Simulation summary

C (space group Fd-3m), Au on C's site, charge 0, spin 3/2, about Td symmetry, nucleus: C with 4 C at 1.52 to 1.55 Å, 3.94 Å from the atom with the most spin, mean of 12 alike by PBEsol on HSE06 geometries => isotropic ¹³C hyperfine coupling a 11.4 MHz, axial ¹³C hyperfine coupling b (A∥ = a + 2b) 1.39 MHz, net spin on the atom (in its Voronoi cell) 0.033 electrons
4H-SiC, Ti-Be pair (Ti_Si–Be_Si), 4H polytype, charge 0, spin 1, on the hexagonal site of Si and the quasi-cubic site of Si, about Cs symmetry, nucleus: C with 3 Si at 1.86 to 1.87 Å and 1 Be at 2.05 Å, with the most spin, mean of 2 alike by HSE06 => isotropic ¹³C hyperfine coupling a 29.2 MHz, axial ¹³C hyperfine coupling b (A∥ = a + 2b) 20.0 MHz, net spin on the atom (in its Voronoi cell) 0.438 electrons, net s spin on the atom (in its PAW sphere) 0.016 electrons, net p spin on the atom (in its PAW sphere) 0.240 electrons